r2SCAN run on cuprostibite (dicopper antimonide), neutral copper vacancy (V_Cu) (12-fold site), cell size N_atoms = 24 finished: average outward breathing displacement of the defect's nearest neighbours = -0.039 Å, maximum host-atom displacement Δr_max = 0.106 Å
PBEsol run on SnGeO4 [Cmmm], neutral germanium-on-tin antisite (Ge_Sn), cell size N_atoms = 24 finished: average outward breathing displacement of the defect's nearest neighbours = -0.102 Å, maximum host-atom displacement Δr_max = 0.132 Å
PBEsol run on rock-salt PbTe [Fm-3m], neutral Te vacancy, 32-atom cell finished: average outward breathing displacement of the defect's nearest neighbours = -0.115 Å, maximum host-atom displacement Δr_max = 0.519 Å
PBE run on Al2In5As7 [Cm], neutral arsenic vacancy (V_As) (site 2 of 7), cell size N_atoms = 42 finished: average outward breathing displacement of the defect's nearest neighbours = -0.239 Å, maximum host-atom displacement Δr_max = 0.409 Å
LDA run on CdZn3SSe3 [R3m], neutral Cd vacancy, 32-atom cell finished: average outward breathing displacement of the defect's nearest neighbours = -0.258 Å, maximum host-atom displacement Δr_max = 0.290 Å
PBEsol run on löllingite (iron diarsenide), neutral iron vacancy (V_Fe), cell size N_atoms = 24 finished: average outward breathing displacement of the defect's nearest neighbours = -0.041 Å, maximum host-atom displacement Δr_max = 0.105 Å
PBEsol run on Zn4S3Se [P3m1], neutral selenium vacancy (V_Se), cell size N_atoms = 32 finished: average outward breathing displacement of the defect's nearest neighbours = -0.251 Å, maximum host-atom displacement Δr_max = 0.480 Å
r2SCAN run on PtZrSi2 [Pmc2_1], neutral platinum-on-zirconium antisite (Pt_Zr), cell size N_atoms = 32 finished: average outward breathing displacement of the defect's nearest neighbours = -0.068 Å, maximum host-atom displacement Δr_max = 1.141 Å
PBEsol run on Ga3In2N5 [C2], neutral nitrogen vacancy (V_N) (site 2 of 3), cell size N_atoms = 30 finished: average outward breathing displacement of the defect's nearest neighbours = -0.038 Å, maximum host-atom displacement Δr_max = 0.217 Å
PBE+D3(BJ) run on Mo2S2SeTe [P3m1], neutral Se-on-S antisite (site 1 of 2), under -3% of biaxial strain in the (0001) plane, 24-atom cell finished: average outward breathing displacement of the defect's nearest neighbours = 0.026 Å, maximum host-atom displacement Δr_max = 0.027 Å
PBEsol run on β-BaZn2As2 [I4/mmm], neutral Zn vacancy, 25-atom cell finished: average outward breathing displacement of the defect's nearest neighbours = 0.020 Å, maximum host-atom displacement Δr_max = 0.138 Å
r2SCAN run on Ge3Si3N8 [C2], neutral N vacancy (site 4 of 4), 28-atom cell finished: average outward breathing displacement of the defect's nearest neighbours = -0.044 Å, maximum host-atom displacement Δr_max = 0.112 Å